[DFT (r2SCAN)] wurtzite ZnO in P63mc, N on O's site next to a vacancy of O, charge +1: atoms-in-molecules (AIM) charge of one zinc atom 1.4 Å from the defect's center = 1.08 e, atoms-in-molecules (AIM) charge of one zinc atom 2.1 Å from the defect's center = 1.22 e, Zn Bader charge averaged over 2 atoms located 2.9 Å from the center of the defect = 1.19 e, Zn Bader charge averaged over 2 atoms located 3.1 Å from the center of the defect = 1.21 e, O Bader charge averaged over 2 atoms located 3.6 Å from the center of the defect = -1.26 e, atoms-in-molecules (AIM) charge of one zinc atom 3.9 Å from the defect's center = 1.21 e
[DFT (r2SCAN)] InGaZnO4 in P2/m, N in an interstitial position (N_i), ordered rows of gallium and zinc, defect charge +3: atoms-in-molecules (AIM) charge of one zinc atom 3.1 Å from the defect's center = 1.32 e, In Bader charge averaged over 2 atoms located 3.2 Å from the center of the defect = 1.93 e, O Bader charge averaged over 2 atoms located 3.2 Å from the center of the defect = -1.28 e, atoms-in-molecules (AIM) charge of one oxygen atom 3.4 Å from the defect's center = -1.29 e, atoms-in-molecules (AIM) charge of one oxygen atom 4.0 Å from the defect's center = -1.30 e, atoms-in-molecules (AIM) charge of one oxygen atom 4.3 Å from the defect's center = -1.29 e